Calculated properties

| formula | case | method | remark | transition-state energy relative to the separated reactants [eV] | energy barrier with respect to the adsorbed state [eV] | shift of the transition-state energy by the inhibitor, inhibited less uninhibited surface, each at its best site [eV] |
|---|---|---|---|---|---|---|
| methylated a-SiO2 slab modeling SiOCH, bearing 2.8 Si-CH3 groups and 1.4 OH groups per nm² | reaction O-H* + RuCpEt(CO)2 → O-Ru(C5H5)(CO)2* + C2H6 (RuCpEt(CO)2 = dicarbonyl(cyclopentadienyl)(ethyl)ruthenium) at a full inhibitor layer of bis(dimethylamino)dimethylsilane (bound by SiMe2(NMe2)2 + H* → SiC4H12N* + C2H7N; 0.7 per nm²), 1.45 nm² cell | r2SCAN+rVV10 | not checked against measurements; an unconfirmed saddle; one patch of a glass that a learned potential made; the slab may have a lower form | 1.65 | 2.30 | 0.81 |